## TiV5Sn2 (#115), neutral Va_Sn center, 32-atom cell
DFT (r2SCAN) results
mean outward NN displacement Δr around the defect: -0.169 Å
displacement d_max of the most displaced host atom: 0.952 Å

## HfCrAl4 (#51), (001) facet, 6.6 Å film
DFT (r2SCAN) results
specific surface energy: 1.07 J/m^2

## H4MnO2Cl2 (C2/m), S substituting for Cl, 1 in 8
DFT-PBEsol results
remark: not the ground state; doubtful: the cell isn't fully relaxed
substitution energy: 1.64 eV

## Rb2VF5 (#71)
DFT-PBEsol results
cell volume per atom: 18.0 Å^3/atom

## ZrTi2Fe3 (#123)
DFT (r2SCAN) results
lattice parameter a: 3.010 Å
lattice parameter c: 9.070 Å

## CaCu2O3 (#59), Cl_O center (4-fold site), 1 in 24
r2SCAN+D3(BJ) results
substitution energy: 2.02 eV

## ScCu5 (#216), neutral Va_Cu center (16-fold site), 48-atom cell, Cu-rich
rev-vdW-DF2 results
remark: doubtful: it includes the strain energy of another functional's geometry
formation energy E_f: 1.36 eV

## Au2Ga5, slab model of the (001) surface, about 10 Å thick (on the ordered crystal's own axes), with Hg for the outermost Au
HISS results
calculated band-gap energy: 0.00 eV